Calculated properties

[PET-MAD-S 1.6 (machine-learned potential)] In₂Zn₄AgCuSe₈ [No. 38]: K0 = 57 GPa
[MACE-MPA-0 (machine-learned potential)] SnPb₂Se₂Te [No. 139]: K0 = 40 GPa
[PET-OMAD-S (machine-learned potential)] Pt₂GeSi [No. 11]: K0 = 171 GPa
[SevenNet-l3i5 (machine-learned potential)] SnIrO₄ [No. 65]: K0 = 211 GPa
[SevenNet-l3i5 (machine-learned potential)] CoNiO3 [R3c]: K0 = 174 GPa
[MACE-MPA-0+D3(BJ) (machine-learned potential)] Au2WS4 [P-42m]: K0 = 33 GPa
[GGA-PBEsol] CdMgTe₂ [No. 122]: K0 = 38 GPa
[PET-MAD-S 1.6 (machine-learned potential)] W₃MoZr₂N₆ [No. 8]: K0 = 283 GPa
[GGA-PBE] Cs2CdCl2F2 [I4/mmm]: K0 = 20 GPa
[GGA-PBEsol] SiGe3O8 [C2]: K0 = 18 GPa
[GGA-PBEsol] Sn₂ZnMgO₆ [No. 146]: K0 = 157 GPa
[GGA-PBEsol] Zn₃Mg₂O₅ [No. 119]: K0 = 135 GPa